| compound | space group | system | method | remark | result |
|---|---|---|---|---|---|
| V2CoNi2Si4 | P3m1 | - | PET-OMat-S (machine-learned potential) | - | shear modulus (Hill average) 48.64 GPa; Young's modulus (Hill average) 132.2 GPa; elastic constant C11 212.2 GPa; elastic constant C12 132.6 GPa; elastic constant C13 128.3 GPa; elastic constant C33 202.1 GPa |
| MgY2Ni9 | R3m | +1.5% (10-10) biaxial strain, out-of-plane dimension fixed | DFT-HSE06 | - | density of states within about 0.4 eV of the Fermi level 0.270 states/eV per atom; spin polarisation near the Fermi level 6.68 %; largest spin moment on one atom 0.700 μB |
| MgHg2Te3 | Imm2 | - | LMBJ | - | mean electron mass 0.10 electron masses |
| Pt2GaS3 | Cm | - | DFT-HSE06 | doubtful: it includes the strain energy of another functional's geometry | energy of formation -0.44 eV per atom |
| B6P5As | Cm | strained +1.12% in shear between [001] and [010] | DFT-HSE06 | - | calculated band gap 1.79 eV |
| HfSiGe2O8 | C2/m | - | DFT-r2SCAN | - | energy of formation -2.56 eV per atom |
| PtZr3S6Se2 | R-3m | -1.6% uniaxial strain along [0001] | DFT-r2SCAN | - | volume 23.2 Å³ per atom |
| Ni3Pb4 | R-3m | - | MACE-MPA-0 (machine-learned potential) | - | energy of formation 0.11 eV per atom |
| Nb5Ag3 | Cmm2 | - | PET-MAD-S 1.6 (machine-learned potential) | - | energy of formation 0.11 eV per atom |
| ordered CdS0.5Se0.5 | P4/mmm | - | HSEsol | - | calculated band gap 0.37 eV |
| Ag2AuAl | P4/mmm | - | MACE-MPA-0 (machine-learned potential) | - | bulk modulus 90 GPa |
| La2Ir3NiP4 | P-4m2 | +2.4% shear strain between [110] and [001] | DFT-r2SCAN | doubtful: the cells may differ in a second way, such as a distortion that only some of them made, so their differences needn't come from the stated change | mean distance to the nearest neighbour 2.515 Å; shortest distance from P to its first shell of neighbours 2.348 Å; longest distance from P to its first shell of neighbours 2.540 Å |